Calculated properties

With r2SCAN meta-GGA, we obtain for a K_In center in cubic InAl3P4 (P-43m) (ordered alloy) a shortest K–P bond length, q = -2 of 2.80 angstrom and a K off-site displacement, q = -2 of 0.07 angstrom. Calculations on K on Ga's site in Ga3AlP4 (P-43m) (an ordered alloy) with DD-RSH-CAM yield a shortest K–P bond length, q = +1 of 2.83 angstrom, a K off-site displacement, q = +1 of 0.66 angstrom, a shortest K–P bond length, q = 0 of 2.78 angstrom, a K off-site displacement, q = 0 of 0.72 angstrom, a shortest K–P bond length, q = -1 of 2.71 angstrom and a K off-site displacement, q = -1 of 0.59 angstrom.